Calculated properties

dehydrated amorphous SiO2 with strained, exposed Si sites and 1.4 free OH/nm², surface O atom (bonded to Si, and to C of the adsorbate; 1.8 Å below the adsorbate-free surface's top heavy atom) beside reacted CoCp(CO)2 (inserted into a surface Si-O bond), at a coverage of 0.69/nm² by r²SCAN ΔSCF on r²SCAN+rVV10 geometries (remark: its lab check passed, but had no case like this; one small patch, and a learned potential made the glass; the surface is metastable, as it has a lower form; other products may be lower) -> O 1s BE (vs. E_vac of the adsorbate-free surface, one-point calibration to experiment) 538.22 eV, O 1s CLS relative to the substrate component 0.06 eV, initial-state contribution to the substrate-referenced oxygen 1s binding-energy shift 0.69 eV, O 1s core-level shift from the substrate line (final-state part only) -0.63 eV